{"compound": "polar orthorhombic ZrO2 (space group Pca2_1) with compensating V_O on 3.12% of O sites and Y on 12.5% of cation sites, the dopants filling adjacent cation planes normal to the b axis in turn", "system": "stress-free, Zr28Y4O62 cell, lowest unconstrained path found for polarization reversal in 32 formula units", "method": "DFT-PBEsol", "remark": "not checked against measurements; the polar phase is strongly distorted", "ferroelectric switching energy barrier [meV per formula unit]": 4.7}
{"compound": "one W atom on free-standing monolayer 1H-WS2 with two neighbouring S vacancies in the upper face", "system": "where it lands from above, in a periodic sheet of 79 atoms", "method": "HSE06+rVV10 on r2SCAN+rVV10 geometries", "absolute HOMO level on the vacuum scale, atom side [eV]": -5.33, "LUMO energy relative to the vacuum level on the atom's side [eV]": -4.16}
{"compound": "cyclo-C(CHC)CCHCHCCH(O) adsorbed on Ru(10-15)", "method": "rev-vdW-DF2", "net adsorbate charge (Bader partitioning of the electron density) [e]": -1.77, "ΔWF on adsorption, 1.35 nm² per adsorbate [eV]": -0.22, "harmonic ν_max of the adsorbate [cm^-1]": 3034}
{"compound": "elementary step SiBr2CH3* + * → SiBrCH3* + Br* on tetragonal MoSi2(112) with Si termination", "method": "optB88-vdW//rev-vdW-DF2", "remark": "not checked against measurements", "reaction energy at infinite separation of the adsorbed species [eV]": -0.29}
{"compound": "electron-attachment-induced cleavage of vapor-phase RuHCl into neutral RuH and the atomic chlorine anion", "method": "r2SCAN-D4//ωB97X-D3(BJ)", "remark": "not checked against measurements; a ground state's spin is unsure", "0 K thermochemical limit for the reaction [eV]": 0.06}
{"compound": "one hydrogen atom introduced into the amorphous Ta2N structure", "system": "in one cell, at the highest saddle of the easiest endless path, with nearby atoms Ta 2.04, Ta 2.05, N 2.09, N 2.14, Ta 2.22, Ta 2.27, Ta 2.46 Å away, without zero-point energy", "method": "DFT (r2SCAN)", "remark": "not checked against measurements; for H in metallic glasses such barriers are mostly above the measured ones; a learned potential made the glass", "activation energy for permeation per atom relative to H2 gas [eV]": 0.37, "E_a for diffusion [eV]": 0.86}
{"compound": "vapor-phase elimination of atomic Br from CHFClBr to give CHFCl", "method": "ωB97M-V//ωB97X-D3(BJ)", "remark": "not checked against measurements", "dissociation energy at 0 K [eV]": 2.70}
{"compound": "low-density amorphous InGaZnO4 (5.53 g/cm³)", "system": "O atom (of a hydroxyl; neighbours Ga at 1.98 Å (which has 5 O), Zn at 2.04 Å (5 O), Ga at 2.26 Å (5 O); H at 0.967 Å; 0.97 Å from the defect) at interstitial H (charge +1; as a hydroxyl; nearest metals Zn at 2.4 Å, Ga at 2.6 Å, Ga at 2.6 Å, In at 3.1 Å and Zn at 3.2 Å)", "method": "r2SCAN with half a core hole", "remark": "such values missed their lab check; a learned potential made the glass", "O K-edge XANES onset shift (same atom, with defect minus without) [eV]": 1.77, "O K-edge absorption centroid shift relative to the same atom without the defect [eV]": 1.10}
{"compound": "N on Si's site near the interface of pseudomorphic Si0.75Ge0.25 on Si(001)", "system": "3.7 Å into the Si from interface 1", "method": "DFT (r2SCAN)", "remark": "one site in one model; the same calculation in HSE06 missed its lab check", "(0/-1) charge transition level above the VBM of Si0.75Ge0.25 [eV]": 0.40}
{"compound": "gaseous LaS", "system": "name: lanthanum monosulfide", "method": "ωB97M-V without VV10//ωB97X-D3(BJ)", "remark": "not checked against measurements", "mean static electronic polarizability volume α′ [Å3]": 35.7}
{"compound": "W lattice-matched in-plane to an Pd(110) substrate", "method": "r2SCAN+rVV10", "biaxial strain ε vs. fcc (110) at equal volume per atom (tensile > 0) [%]": -2.3}
{"compound": "Ni3Al", "space_group": "Pm-3m", "system": "interstitial Cl, under 1 bar each of HCl and H2, if no compound forms", "method": "RPBE on rescaled r2SCAN geometries", "remark": "not checked against measurements; run without spin, though r2SCAN would give the crystal moments; the small cell strains the interstitial, raising its energy", "log₁₀ solubility of Cl (Cl/host atomic ratio) at 100 °C": -73.5, "log₁₀ solubility of Cl (Cl/host atomic ratio) at 400 °C": -42.9, "log₁₀ solubility of Cl (Cl/host atomic ratio) at 800 °C": -28.7}
{"compound": "In-Ga-Zn oxide (amorphous, 5:1:3 metal atomic ratio)", "system": "In atom (bonded to 6 O; 2.55 Å from the defect) at interstitial H (charge -1; as a hydroxyl; nearest metals Ga at 2.4 Å, Ga at 2.5 Å, In at 2.6 Å, Zn at 3.0 Å and In at 3.1 Å)", "method": "LAK on r2SCAN geometries", "remark": "such values missed their lab check, which had only other elements; a learned potential made the glass; it may ionize in a larger cell; metals trap two of the electrons, and in HSE06 such forms are almost never as stable as charge +1; includes a lasting rearrangement of the glass", "quadrupole coupling constant C_Q of ¹¹⁵In [MHz]": -106}
{"compound": "W(110)/m-HfO2(010)/W(110) (+5.6 O/nm²)", "system": "W atom (bonded to 1 O at 2.41 Å, 8 W at 2.57 to 3.22 Å and 1 Al at 2.69 Å; bonded to the added Al; in the electrode's outer plane) at Al on W's site (in the electrode's outer plane) in a stack", "method": "DFT (r2SCAN)", "remark": "one small model of the interface", "ground-state net Bader charge on the tungsten atom [e]": -0.12}
{"compound": "CH3CH2C(a) → CH3CHC(a) + H(a) on the Mo(321) facet", "method": "rev-vdW-DF2", "stretched C-H bond length in the TS geometry (bond breaking) [Å]": 1.55, "imaginary frequency of the transition state (magnitude, rigid slab) [cm^-1]": 863, "net adsorbate charge at the transition state from Bader analysis [e]": -1.16, "ΔE_ZPE‡ for the forward reaction [eV]": -0.12}
{"compound": "monoclinic HfO2", "space_group": "P2_1/c", "system": "hydrogen–hydrogen defect pair (H_i–H_i), in its lowest form at each charge", "method": "DFT (r2SCAN)", "remark": "the pair may not be bound; not checked against measurements", "relaxation volume ΔV_rel of the +2 charge state, Fermi energy at the valence band edge [Å3]": 0.2, "relaxation volume for q = +2, E_F at the CBM [Å3]": 1.9, "slope of defect formation energy vs. (001) biaxial tensile strain, charge state +2, Fermi level at VBM [meV/%]": -75, "rate of change of formation energy with axial tensile strain, stress applied along [100] only, charge +2, electron chemical potential at the valence band maximum [meV/%]": 51}
{"compound": "amorphous indium gallium oxide with an atomic In:Ga ratio of 2:1", "system": "24 Ga atoms, defect-free, quenched sample 1", "method": "DFT (r2SCAN)", "remark": "not checked against measurements; a learned potential made the glass", "standard deviation of the initial-state Ga 1s core-level shift across atoms [eV]": 0.18, "lowest initial-state Ga 1s core-level shift (CLS) with respect to the mean binding energy [eV]": -0.34, "maximum ΔE_B(Ga 1s) (initial-state, relative to the atoms' mean) [eV]": 0.32}
{"compound": "the fifth intermediate in the aqueous cleavage of the Si-N bond of Si(NH2)2(OH)-NHSiH3 (a cluster model of silicon nitride) by acetic acid", "system": "3 further explicit waters, etchant at 1 mol/L, associative path; at this point: adduct", "method": "B3LYP-D4/C-PCM", "Si–N(leaving group) distance [Å]": 1.939}
{"compound": "amorphous In-Ga-Zn oxide (In:Ga:Zn = 3:1:2)", "system": "O atom (bonded to 3 In and 1 Zn; 3.68 Å from the defect) (the lower in shift of 2 such) at interstitial H (charge -1; as a hydroxyl; nearest metals Zn at 2.3 Å, In at 2.4 Å, In at 2.7 Å, In at 2.8 Å and In at 3.0 Å)", "method": "DFT (r2SCAN)", "remark": "not checked against measurements; a learned potential made the glass; metals trap two of the electrons, and in HSE06 such forms are almost never as stable as charge +1; includes a lasting rearrangement of the glass; without the cell's charged background, about 0.2 eV higher per unit of positive charge; with the core hole its sign may differ", "initial-state chemical shift of the O 1s binding energy from its mean in the defect-free film [eV]": -0.02, "O 1s BE shift (initial state only, same atom, defective minus pristine) [eV]": 0.49}
{"compound": "reaction SiBr* + H* → HBr* + Si* on Si-terminated TiSi(210) (axes b < c < a)", "method": "r2SCAN+rVV10//rev-vdW-DF2", "remark": "the same calculation in rev-vdW-DF2 missed its lab check; only an estimate, as no saddle converged", "activation barrier with respect to the separately adsorbed reactants [eV]": 1.17}
{"compound": "amorphous indium zinc oxide with an atomic In:Zn ratio of 1:3", "system": "O atom (bonded to 2 In and 2 Zn; 3.18 Å from the defect) at an O vacancy (charge 0; the missing O was bonded to 2 In and 1 Zn; nearest metals Zn at 1.6 Å, In at 1.9 Å, In at 2.3 Å, Zn at 2.7 Å and Zn at 3.1 Å)", "method": "HSE06 on r2SCAN geometries", "remark": "such values missed their lab check; a learned potential made the glass; it may ionize in a larger cell; the sign means little, as η is near 1", "C_Q(¹⁷O) [MHz]": 1.20}
{"compound": "amorphous gallium zinc oxide with an atomic Ga:Zn ratio of 1:1", "system": "H atom (neighbours Zn at 1.60 Å (which has 3 O), Zn at 1.86 Å (4 O); nearest O at 2.40 and 2.50 Å) at interstitial H (charge -1; as H on metal; nearest metals Zn at 1.6 Å, Zn at 1.9 Å, Ga at 2.2 Å, Ga at 3.0 Å and Ga at 3.1 Å)", "method": "LAK on r2SCAN geometries", "remark": "such values missed their lab check, which had only other elements; a learned potential made the glass; usually not the lowest form at this charge", "²H quadrupole coupling C_Q (eQV_zz/h) [MHz]": 0.062, "quadrupolar asymmetry": 0.24}
{"compound": "He–In pair (neutral atoms, isolated)", "system": "lowest electronic state found, relative to the separate atoms", "method": "scalar-relativistic ωB97M-V", "remark": "not checked against measurements", "interatomic potential energy U(r) at r = 0.7 Å [eV]": 83.71, "interatomic potential energy U(r) at r = 0.8 Å [eV]": 54.02, "interatomic potential energy U(r) at r = 0.9 Å [eV]": 35.11, "interatomic potential energy U(r) at r = 1 Å [eV]": 22.93, "interatomic potential energy U(r) at r = 1.1 Å [eV]": 15.11, "interatomic potential energy U(r) at r = 1.2 Å [eV]": 10.09}
{"compound": "the gas-phase dissociative ionization e⁻ + SnCl2I → SnCl2⁺ + I + 2 e⁻", "method": "r2SCAN-D4//ωB97X-D3(BJ)", "remark": "not checked against measurements", "0 K thermochemical limit for the reaction [eV]": 10.77}
{"compound": "β-Si3N4 (0001) facet functionalized with NH2 at 6.0/nm² and NH at 6.0/nm²", "system": "O atom (in C5MoO5; bonded to C; 2.7 Å above the adsorbate-free surface's top heavy atom; one of 4 alike) of the adsorbed product of the step Mo(CO)6 → Mo(CO)5* + CO, coverage 0.67 per nm²", "method": "HSE06 ΔSCF on r2SCAN+rVV10 geometries", "remark": "not checked against measurements; the product may have lower forms", "core-level O 1s binding-energy shift (relative to O bonded to C in gaseous hexacarbonylmolybdenum) [eV]": -2.48}
{"compound": "In–Tl pair (neutral atoms, isolated)", "system": "lowest electronic state found, relative to the separate atoms", "method": "scalar-relativistic r2SCAN", "remark": "not checked against measurements", "interatomic potential energy U(r) at r = 0.4 Å [eV]": 8657.0, "interatomic potential energy U(r) at r = 0.45 Å [eV]": 6052.9, "interatomic potential energy U(r) at r = 0.5 Å [eV]": 4382.5, "interatomic potential energy U(r) at r = 0.6 Å [eV]": 2465.8, "interatomic potential energy U(r) at r = 0.7 Å [eV]": 1429.6, "interatomic potential energy U(r) at r = 0.8 Å [eV]": 851.8}
{"compound": "model 2 of the SiO2/Si(001) interface", "system": "Si atom (bonded to 3 Si at 2.35 to 2.41 Å; 0.0 Å from the defect's centre; 0.9 Å into the Si from the interface) at a Si dangling bond (backed by three Si, a model of the Pb1 centre) (charge -1; 0.9 Å into the Si from the interface) in a stack", "method": "HSE06 ΔSCF", "remark": "atoms' shifts narrowly missed their lab check; one small model of the interface; the frozen core made Si's shifts 12% too large in test molecules", "Si 2p core-level shift relative to the mean binding energy inside defect-free Si [eV]": -1.53}
{"compound": "PtAl2", "space_group": "Fm-3m", "system": "chlorine interstitial (Cl_i), most stable site, Cl taken from HCl with release of H2", "method": "r2SCAN+rVV10 on rescaled r2SCAN geometries", "remark": "not checked against measurements; a lower, broken-up form of the interstitial isn't counted", "E_sol (no ZPE) [eV]": 3.15, "ΔE_sol (with r2SCAN ZPE correction) [eV]": 3.13}
{"compound": "rutile TiO2", "space_group": "P4_2/mnm", "system": "fluorine incorporated on the oxygen sublattice (FO), charge 0, spin 1/2, about Cs symmetry, nucleus: F with 3 Ti at 2.08 to 2.14 Å, part of the defect, 2.08 Å from the atom with the most spin", "method": "PBEsol on HSE06 geometries", "atomic spin population (Voronoi partitioning) [electrons]": 0.010}
{"compound": "Si40C44H60 model of a-SiC:H at 42 at% H", "system": "reaction Si-H + HF → Si-F + H2 of one molecule with one Si-H bond, at one 1.48 Å bond picked as typical, with the attacked Si bonded to 1 H and 3 C, and the leaving H to 1 Si", "method": "transition-state theory on r2SCAN+rVV10", "remark": "not checked against measurements; the glass is a bond-switching model; no tunnelling or back reaction", "log10 of the pre-exponential factor in s⁻¹ at 25 °C, including the zero-point contribution": 13.2, "log10 of the reaction rate constant k in s⁻¹ at 400 °C, starting from the molecular precursor state beside the bond": -1.1, "log₁₀ k_eff (effective rate per bond in s⁻¹, equilibrium with 1 bar gas, 400 °C)": -5.1, "log10 of the pre-exponential factor in s⁻¹ at 400 °C, including the zero-point contribution": 12.5, "log10 of the reaction rate constant k in s⁻¹ at 900 °C, starting from the molecular precursor state beside the bond": 4.5, "log₁₀ k_eff (effective rate per bond in s⁻¹, equilibrium with 1 bar gas, 900 °C)": -0.4}
{"compound": "AlH(N(CH3)3) adsorbed on Ni(111)", "method": "RPBE//rev-vdW-DF2", "remark": "the same calculation in rev-vdW-DF2 missed its lab check; some starts fell apart, so it may be short-lived", "formation energy taking Al(s), CH4(g), NH3(g) and H2(g) as the reference states [eV]": 1.95}
{"compound": "gas-phase reaction SnCl3(OiPr) → SnHCl3 + Me2CO", "method": "transition-state theory on ωB97M(2)//PBE0-D3(BJ)", "remark": "not checked against measurements", "log10 of the high-pressure-limit unimolecular rate constant k∞ in s⁻¹ at 200 °C": -8.4, "log10 of the high-pressure-limit unimolecular rate constant k∞ in s⁻¹ at 300 °C": -4.7, "log10 of the high-pressure-limit unimolecular rate constant k∞ in s⁻¹ at 400 °C": -2.0}